| Crystal | Symmetry | Functional | Result |
|---|---|---|---|
| CsMnCl4 | C2/m | r2SCAN+U+rVV10 | Mn–Cl nearest-neighbor distance 2.23 Å; Cs–Cl nearest-neighbor distance 3.48 Å |
| C15H15AsMoO3Si | P-1 | r2SCAN+rVV10 | H–C nearest-neighbor distance 1.08 Å; C–O nearest-neighbor distance 1.16 Å; shortest C–C bond length 1.37 Å; Si–C nearest-neighbor distance 1.86 Å; C–As nearest-neighbor distance 1.88 Å; Mo–C nearest-neighbor distance 1.93 Å |
| Ce12Re5C15 | No. 189 | r²SCAN | shortest C–C bond length 1.35 Å; Re–C nearest-neighbor distance 1.92 Å; Ce–C nearest-neighbor distance 2.45 Å |
| Cd4Be3Si3O12Se | No. 218 | r²SCAN | Be–O nearest-neighbor distance 1.63 Å; Si–O nearest-neighbor distance 1.63 Å; Cd–O nearest-neighbor distance 2.21 Å; Cd–Se nearest-neighbor distance 2.61 Å |
| Tl3V2Cl7 | Cmmm | r2SCAN+U+rVV10 | V–Cl nearest-neighbor distance 2.44 Å; Tl–Cl nearest-neighbor distance 3.32 Å |
| CeNp3O8 | No. 65 | r²SCAN | Np–O nearest-neighbor distance 2.34 Å; Ce–O nearest-neighbor distance 2.36 Å |
| TlRuH2Cl8 | P-1 | r2SCAN+rVV10 | H–Cl nearest-neighbor distance 1.40 Å; Ru–Cl nearest-neighbor distance 2.34 Å; Tl–Cl nearest-neighbor distance 2.59 Å |
| Zr6Ir2N | No. 14 | r²SCAN | Zr–N nearest-neighbor distance 2.26 Å; Zr–Ir nearest-neighbor distance 2.65 Å |
| Zr4Pd3Au | No. 6 | r²SCAN | Zr–Pd nearest-neighbor distance 2.78 Å; Zr–Au nearest-neighbor distance 2.84 Å |
| MgPd3 | No. 225 | r²SCAN | Mg–Pd nearest-neighbor distance 2.71 Å; shortest Pd–Pd bond length 2.71 Å |
| Y2FeRuSi2 | P-4m2 | r²SCAN | Fe–Si nearest-neighbor distance 2.44 Å; Ru–Si nearest-neighbor distance 2.44 Å; Y–Si nearest-neighbor distance 2.95 Å |
| RbCdNiCl6 | No. 5 | r2SCAN+U+rVV10 | Ni–Cl nearest-neighbor distance 2.25 Å; Cd–Cl nearest-neighbor distance 2.53 Å; Rb–Cl nearest-neighbor distance 3.22 Å |